DFT results

Crystal & Space group & Case & Theory & Remark & Result \\
\hline
(11$\bar{2}$0) Ga$_{3}$BN$_{3}$P surface & P3m1 & 4.8 Å film & HISS & - & IP 6.13 eV \\
AlGa$_{8}$Pd$_{6}$ & R$\bar{3}$ & - & vdW-DF-cx & - & electronic DOS in a window of about ±0.4 eV centered on the Fermi energy 0.254 states/eV per atom \\
AgNiSc$_{2}$ & P4/mmm & - & PBEsol+DMFT & - & calculated energy gap 0.00 eV \\
MoW$_{3}$S$_{5}$Te$_{3}$ & P3m1 & Sc-for-W substitution (ScW) (site 1 of 3), 1 in 9 & rVV10 & doubtful & substitutional energy -1.06 eV \\
Te$_{2}$Se & R3m & freestanding sheet, 1 layer & LDA & doubtful & electron affinity (EA) 5.08 eV \\
Zr5NbB4C & C2/m & - & r2SCAN & - & volumetric mass density 6.078 g cm⁻³; mean nearest-neighbour (NN) spacing 2.331 Å; lattice parameter along the a axis 10.76 Å; unit-cell edge length b 4.804 Å; unit-cell parameter c 6.735 Å; conventional-cell β 108.4 ° \\
orthorhombic GeSe & - & Fe-for-Ge substitution (FeGe), 1 in 16 & SOGGA11 & - & total magnetization of the cell 4 μ_B; largest atomic spin magnetic moment 3.220 μ_B \\
Mg8SiGe3 & Pm-3m & - & PBEsol & - & B$_{0}$ 54 GPa \\
NiAgCu5 & I4mm & (100) surface, 6.6 Å film & PBEsol & - & E$_{vac}$ − E$_{F}$ 4.47 eV \\
TaHfTiSe$_{6}$ & Cm & freestanding sheet, 1 layer & LDA & - & electronic DOS in a window of about ±0.2 eV centered on the Fermi energy 0.449 states/eV per atom \\
LaPdNiSb2 & P4/nmm & (100) surface, 6.8 Å film & r2SCAN+rVV10 & - & surface energy per unit area 1.11 J/m2 \\
(0 1 0) Hg$_{4}$CdSeTe$_{4}$ surface & Imm2 & 6.8 Å film & TM & - & IP 4.94 eV \\
Ge$_{2}$BiGaTe$_{5}$ & R3m & Al-for-Ge substitution (AlGe) (site 1 of 2), 12.5% Al & r2SCAN+rVV10 & - & lattice parameter along the a axis 4.171 Å; unit-cell parameter c 51.97 Å; mean dopant-site bond length (CN = 3) 2.724 Å; volumetric strain based on volume per atom -0.676 % \\
In$_{3}$Y$_{9}$N$_{2}$ & P$\bar{3}$m1 & Fe-for-In substitution (FeIn) (site 2 of 2), 1 in 6 & SCAN+rVV10 & - & largest atomic spin magnetic moment 3.053 μ_B \\
(1 0 1) Al$_{5}$Ni$_{2}$Co$_{3}$ surface & P4/mmm & 11.1 Å film & r2SCAN & - & net spin moment 0.20 μ_B/atom \\
(1 1 0) In$_{2}$Ag$_{3}$Au$_{8}$ surface & Cmmm & 7.0 Å film & HSE06 & - & electronic DOS in a window of about ±0.2 eV centered on the Fermi energy 0.299 states/eV per atom \\
Cr$_{4}$V$_{3}$ & R3m & - & PBEsol & - & frequency of the lowest Γ-point optical mode (negative values denote imaginary frequencies) 225.2 cm^-1 \\
Nb$_{2}$Zr$_{3}$CN$_{4}$ & Cm & W-for-Nb substitution (WNb) (next to 3 C and 3 N), 1 in 6 & r2SCAN & - & substitutional energy 1.87 eV \\
CoGe2 & C2/m & - & PBEsol+DMFT & - & largest paramagnetic-state d-shell local moment at long times 0.101 μ_B; highest instantaneous on-site magnetic moment of the d electrons 1.370 μ_B; mass enhancement factor 1.225 \\
ScYTe$_{3}$ & P2$_{1}$/m & - & PET-OMAD-S (machine-learned potential) & - & ΔH$_{f}$ -1.30 eV/atom \\
Nb3S4 & P63/m & C substituting for S (4-fold site), 12.5% C & PBEsol & - & electronic DOS in a window of about ±0.4 eV centered on the Fermi energy 0.448 states/eV per atom \\
Hf$_{3}$Si & - & slab cut parallel to the (100) plane, about 11 Å thick, with Ti for the outermost Hf & r2SCAN & - & E$_{vac}$ − E$_{F}$ 3.84 eV \\
MgAu2Zn & Immm & - & HSE06 & - & atomic volume 16.7 A^3/atom \\
(1 1 0) AgY$_{3}$Mg$_{2}$ surface & P4/mmm & 7.8 Å film & BLYP & doubtful: it includes the strain energy of another functional's geometry & surface energy per unit area 0.84 J/m2 \\